Sc3Cu2Al [P4/mmm] was studied in r2SCAN-L, where its density of states within about 0.4 eV of the Fermi level equals 0.711 states/eV per atom.

Within DFT-r2SCAN, Ti6RuAlC4 [P-6m2] is found to have a density of states within about 0.4 eV of the Fermi level of 0.371 states/eV per atom.

V4AlGa5 [P1] was studied in DFT-PBEsol, where its density of states within about 0.4 eV of the Fermi level equals 0.511 states/eV per atom and its energy of mixing from V2Al3 and V2Ga3 in the C2/m structure equals -1.493 meV/atom.

MnRhP [P31m] was studied in HISS, where its density of states within about 0.4 eV of the Fermi level equals 0.353 states/eV per atom, its spin polarisation near the Fermi level equals -14.11 % and its largest spin moment on one atom equals 4.075 μB.